First-principles data

Task: estimate the r²SCAN result for an O atom (bonded to 3 Ga and 1 Zn at 1.84 to 2.34 Å) in amorphous 1:3:6 indium-gallium-zinc oxide (non-defective cell, melt-quench realization 1) (remark: such values missed their lab check; a learned potential made the glass; the sign means little, as η is near 1).
Answer: ¹⁷O QCC (C_Q) 2.34 MHz and electric field gradient asymmetry parameter 0.90

Task: estimate the PBEsol result for Ga-substituted CaTiO$_3$ perovskite (2 Ga replacing Ti, 1 O vacancy, 8-f.u. cell) (most favorable arrangement found, cell and ions relaxed, space group Pm, pseudo-cubic axes with a ≤ b ≤ c, monodomain fixed-strain response at 0 K) (remark: the same calculation in r2SCAN+rVV10 missed its lab check; the cell is polar, so this may be a frozen ferroelectric's response; r2SCAN+rVV10 overestimates undoped CaTiO3's permittivity).
Answer: differential permittivity along c averaged over fields from −1 to +1 MV/cm 145, ΔP$_c$ at 1 MV/cm 12.77 μC/cm2 and c-axis energy storage density (ESD) at 1 MV/cm 4.79 J/cm³

Q: What does transition-state theory with Eckart tunneling on ωB97M-V//ωB97X-D3(BJ) give for the gas-phase reaction WCl5 + HOSiH2OSiH2OH → W(OSiH2OSiH2OH)Cl4 + HCl (second reactant: a molecular model of a pair of neighbouring silanols; surface modeled: silica) (remark: not checked against measurements; a proton relay through the neighboring OH wasn't searched, and can be far lower; overstated, as the saddle lies below the reactants; strong spin-orbit coupling is left out)?
A: The log10(k$_∞$/cm³ molecule⁻¹ s⁻¹) at 100 °C is -13.8, the log10(k$_∞$/cm³ molecule⁻¹ s⁻¹) at 200 °C is -14.2, the log10(k$_∞$/cm³ molecule⁻¹ s⁻¹) at 300 °C is -14.5 and the log10(k$_∞$/cm³ molecule⁻¹ s⁻¹) at 400 °C is -14.7.

Task: estimate the ωB97M-V without VV10//ωB97X-D3(BJ) result for gaseous Ru(CO)(NH3) (name: ammine(carbonyl)ruthenium) (remark: not checked against measurements).
Answer: average static electronic dipole polarizability 10.9 Å³

Q: What does HSE06 (relaxed in HSE06) give for H interstitial in low-density amorphous InGaZnO$_4$ (5.53 g/cm³) (structure 4, 168 atoms per cell, E$_F$ = E$_C$, μ = ½E(H$_2$)) (remark: a learned potential made the glass; not checked against measurements; includes a lasting rearrangement of the glass)?
A: The formation energy at the energetically preferred site for a hydroxyl beside a pair of trapped electrons, net charge -1 is -0.66 eV.

Q: What does PBEsol give for a single Mo adatom at a close-packed step on Mo(110) with Co in every other edge site (remark: the same calculation in r2SCAN+rVV10 missed its lab check on barriers; the added element's arrangement is assumed)?
A: The upper-terrace diffusion barrier (hopping) is 0.700 eV, the edge-diffusion activation barrier at the lower step edge (hop mechanism) is 0.677 eV, the step-descent barrier by exchange, from the upper step edge is 0.325 eV and the ESB for descent by exchange (descent transition state relative to terrace transition state) is 0.030 eV.

Task: estimate the transition-state theory on ωB97M-V//r²SCAN+rVV10 result for the reaction O-H* + SiMe2Cl2 → O-SiMe2Cl* + HCl (SiMe2Cl2 = dichlorodimethylsilane) on a-SiO$_2$ (4.1 OH/nm²) (A = 1.45 nm², P = 10 Pa) (remark: r2SCAN+rVV10 missed its lab check on sticking probabilities; one patch of a glass that a learned potential made; the adsorbed and transition states count from slightly different forms of the surface; the reference surface relaxed to a lower form; the slab has a lower form).
Answer: Arrhenius activation energy for reaction from the adsorbed state (250 °C) 1.04 eV and base-10 logarithm of the unimolecular rate constant from the adsorbed state in s⁻¹ at 250 °C 1.2

Q: What does RPBE//r²SCAN+rVV10 give for (diisopropylamino)silane adsorbed on clean copper (111) surface (0.88 nm² periodic slab model) (remark: not checked against measurements)?
A: The adsorption energy for molecular (undissociated) adsorption, negative if favorable is 0.82 eV.